[PBEsol] Ge3Se2SnTe2 (Cm, monoclinic), (4,4) superlattice: calculated energy band gap = 0.0 eV
[r2SCANh] GaInO3 (R3c, rhombohedral): calculated energy band gap = 3.2 eV [experiment: GaInO3 (β-Ga2O3 type, C2/m): band gap = 3.3 eV (approximate)]
[WC] GeSiTi (F222, orthorhombic): calculated energy band gap = 0.0 eV
[GFN1-xTB (tight binding)] diamond cubic Si: calculated energy band gap = 0.6 eV [experiment: band gap = 1.17 eV (diamond)]
[optB88-vdW] NbSc2Si4V (Pm, monoclinic), (2,2) superlattice: calculated energy band gap = 0.0 eV
[LDA] As2BiGa3 (I-4m2, tetragonal): calculated energy band gap = 0.0 eV
[RPBE] B4CoFe2Mn (Pm, monoclinic), (1,1) superlattice: calculated energy band gap = 0.0 eV
[GW (G0W0 from PBE)] cubic CsF3Pb: calculated energy band gap = 4.7 eV